compound  case  functional  result
second transition state in the aqueous cleavage of the Si-H bond of SiH(SiH3)2-H (a cluster model of silicon) by NH3  3 further explicit waters, etchant at 1 mol/L, direct path with no adduct; at this point: H transfer  B3LYP-D4/C-PCM  Si–H_LG distance (LG: leaving group) 3.485 angstrom; absolute value of the imaginary frequency 708 1/cm
gaseous SiH3Br  name: bromosilane  ωB97X-D3(BJ)  silicon–hydrogen distance (centre to ligand) 1.477 angstrom; Si-Br internuclear distance 2.214 angstrom; Br–Si–H angle 108 °; θ(H–Si–H) 111 °
the third transition state in the aqueous cleavage of the Si-H bond of SiH(SiH3)2-H (a cluster model of silicon) by OH⁻  2 further explicit waters, etchant at 1 mol/L, associative path; at this point: H transfer  B3LYP-D4/C-PCM  Si–H_LG distance (LG: leaving group) 3.379 angstrom; absolute value of the imaginary frequency 1114 1/cm
first intermediate in the aqueous cleavage of the Si-H bond of Si(GeH3)F2-H (a cluster model of SiGe) by HF2⁻  3 further explicit waters, etchant at 1 mol/L, associative path; at this point: adduct  B3LYP-D4/C-PCM  Si–H_LG distance (LG: leaving group) 1.481 angstrom
gaseous SiH3(NiPr2)⁺  doublet, cation of: (diisopropylamino)silane (DIPAS)  ωB97X-D3(BJ)  silicon–hydrogen distance (centre to ligand) 1.477 angstrom; Si-N internuclear distance 1.825 angstrom; minimum bond angle θ(H–Si–H) 113 °; widest H–Si–H angle 114 °; minimum H-Si-N angle 103 °; ∠(H–Si–N)_max 109 °
the second transition state in the aqueous cleavage of the Si-H bond of SiH-H on an edge of a ten-atom cage cut from silicon and capped with H, as on a (100) face (a cluster model of silicon) by OH⁻  3 further explicit waters, etchant at 1 mol/L, associative path; at this point: Si-H breaks  B3LYP-D4/C-PCM  Si–H_LG distance (LG: leaving group) 2.562 angstrom; absolute value of the imaginary frequency 102 1/cm
second intermediate in the aqueous cleavage of the Si-H bond of SiF3-H by water  3 further explicit waters, in pure water, associative path; at this point: adduct  B3LYP-D4/C-PCM  Si–H_LG distance (LG: leaving group) 1.473 angstrom; Si-O bond length (entering group) 1.691 angstrom; angle between the newly bound group and the leaving group at the reaction center 126 °
the gas-phase ligand exchange SiBr4 + Si2H6 → SiHBr3 + SiH3SiH2Br  -  ωB97X-D3(BJ)  r_Si–H (new bond in product 1) 1.47 angstrom; first-product Mayer bond order for the newly created Si–H bond 0.94; Hirshfeld charge of Si in the first product 0.28 e; Si-Br bond length in the second product (bond formed by the reaction) 2.23 angstrom; Mayer bond order of the second product's new silicon–bromine bond 1.11; Hirshfeld (stockholder) charge on the reaction-centre Si of the second product 0.22 e
intermediate in the aqueous cleavage of the Si-H bond of SiH(SiH3)2-H (a cluster model of silicon) by H2F3⁻  3 further explicit waters, etchant at 1 mol/L, associative path; at this point: adduct  B3LYP-D4/C-PCM  Si–H_LG distance (LG: leaving group) 1.489 angstrom; Si-F bond length (entering group) 1.945 angstrom; angle between the newly bound group and the leaving group at the reaction center 86 °
intermediate in the aqueous cleavage of the Si-H bond of SiH(SiH3)2-H (a cluster model of silicon) by F⁻  1 further explicit water, etchant at 1 mol/L, associative path; at this point: adduct  B3LYP-D4/C-PCM  Si–H_LG distance (LG: leaving group) 1.494 angstrom; Si-F bond length (entering group) 1.909 angstrom; angle between the newly bound group and the leaving group at the reaction center 86 °
reactant complex (RC) for the ligand-exchange reaction SiH$_2$Cl$_2$ + Al(C$_2$H$_5$)$_3$ → SiHCl$_2$CH$_2$CH$_3$ + AlH(C$_2$H$_5$)$_2$ in the gas phase  total electron spin 0  ωB97X-D3(BJ)  silicon–hydrogen distance for the bond that the reaction cleaves 1.47 angstrom; Si-H Mayer bond order (bond broken by the reaction) 0.94; aluminum–carbon distance for the bond that the reaction cleaves 1.97 angstrom; Al-C Mayer bond order (bond broken by the reaction) 1.00; distance between the Si and C atoms that become bonded in the reaction 3.45 angstrom; Si–C Mayer BO (bond made in the reaction) 0.02
gaseous SiHClBr  name: bromochlorosilyl radical  ωB97X-D3(BJ)  Si-H internuclear distance 1.485 angstrom; Si-Cl internuclear distance 2.045 angstrom; Si-Br internuclear distance 2.205 angstrom; Br–Si–Cl angle 110 °; Br–Si–H angle 108 °; Cl–Si–H angle 108 °
first transition state in the aqueous cleavage of the Si-H bond of SiH(GeH3)F-H (a cluster model of SiGe) by water  3 further explicit waters, in pure water, associative path; at this point: Si-O forms and 2 H transfers  B3LYP-D4/C-PCM  Si–H_LG distance (LG: leaving group) 1.490 angstrom; absolute value of the imaginary frequency 340 1/cm; Si-O distance (forming bond) 1.884 angstrom; angle between the forming bond and the leaving-group bond 90 °
intermediate in the aqueous oxidation of the Si-H bond of Si(SiH3)2(OH)-H (a cluster model of silicon) by HO2⁻  3 further explicit waters, etchant at 1 mol/L, multistep oxidation; at this point: adduct  B3LYP-D4/C-PCM  Si–H_LG distance (LG: leaving group) 1.493 angstrom